Computed values

rev-vdW-DF2 gives the reaction Ru(acac)* + O* → Ru* + CH3C(O)2CHC(CH3)O* on Ru(10-11) (acac: acetylacetonate) (remark: the saddle is only one stage's, and another may be higher; the barrier may be too low, as DFT didn't follow the whole path; DFT didn't follow the whole path; the saddle is mainly another motion than the bond's breaking) a Ru-O bond length in the transition state (breaking bond) of 2.89 angstrom, a C–O distance in the transition state, forming bond of 1.43 angstrom, a magnitude of the imaginary vibrational wavenumber at the saddle point, slab kept rigid of 67 cm⁻¹, a Bader charge on the adsorbate in the transition state (net) of -1.40 e and a ZPE difference between transition state and initial state of 0.02 eV.